At the r2SCAN+U level, Ca4Ti4O11 (Pm) shows a bulk modulus of 143 GPa.

At the DFT (r2SCAN) level, Zr<sub>2</sub>Mn<sub>2</sub>Ge<sub>2</sub>C (I4/mmm) shows a bulk modulus of 117 GPa.

According to DFT (r2SCAN), TiNb<sub>5</sub>Mn<sub>6</sub> (Immm) has a bulk modulus of 226 GPa.

At the DFT (r2SCAN) level, HfTaSb (I4/mmm) shows a bulk modulus of 142 GPa.